Simulation summary

## a parallel bilayer of H-MoTe2 in AbA AbA stacking, at +4% biaxial strain, sites lettered from the bottom, anions in capitals
rev-vdW-DF2 results
remark: not checked against measurements; sensitive to the choice of valence shells
energy relative to AbA BcB stacking: 110.62 meV per unit cell
interlayer spacing between the facing atomic planes: 4.161 Å

## BaPdSi [P213], after r2SCAN structural relaxation
r2SCAN + spin-orbit coupling results
mean Fermi velocity: 4.70 ×10⁵ m/s

## Ir(NH3)4(H2O)2³⁺ (aq), singlet with an octahedral ligand arrangement
ωB97M-V/SMD//B3LYP-D4 with no outer waters results
HOMO energy: -10.246 eV
LUMO energy (may be a diffuse state): 0.449 eV
continuum solvation energy: -1859.4 kJ/mol
dipole moment (about the center of mass): 0.45 D

## the reaction MoO(NH3)* → Mo(NH3)* + O* on Mo/N-terminated β-Mo2N(001)
harmonic transition-state theory on optB88-vdW//rev-vdW-DF2 results
remark: the same calculation in rev-vdW-DF2 missed its lab check on barriers
log10 of the forward rate constant in s⁻¹ (200 °C): 0.7
log10 of the forward rate constant in s⁻¹ (300 °C): 2.9
log10 of the forward rate constant in s⁻¹ (400 °C): 4.5
log10 of the backward rate constant in s⁻¹ (300 °C, per site at unit coverages): 9.1